Computed values

Sc3Au9Zn2 [Immm] was studied in r2SCAN, where its field gradient Vzz (Zn) equals 1.69 ×10²¹ V/m², its field gradient's asymmetry (Zn) equals 0.60, its quadrupole coupling size (Zn) equals 5.00 MHz and its highest NQR line (Zn) equals 1.41 MHz. Within r2SCAN, Ga3Hf5B [P6_3/mcm] is found to have a mean Bader basin volume (Hf) of 15.4 Å³, a mean Bader basin volume (Ga) of 22.7 Å³ and a mean Bader basin volume (B) of 14.4 Å³. Within r2SCAN, Cu2Ba3O4F2 [I4/mmm] is found to have a bulk over shear modulus of 2.09, a longitudinal sound speed of 5.00 km/s, a transverse sound speed of 2.70 km/s, a mean sound speed of 3.01 km/s, a Debye temperature of 359 K and a minimum lattice thermal conductivity of 0.93 W/(m K). Rh7Sr4P6 [Im-3m] was studied in r2SCAN, where its electrons per atom (filled shells, Rh 4d) equals 8.4, its band centre from the Fermi level (filled shells, Rh 4d) equals -2.67 eV, its electrons per atom (filled shells, P 3p) equals 3.8 and its band centre from the Fermi level (filled shells, P 3p) equals -4.04 eV.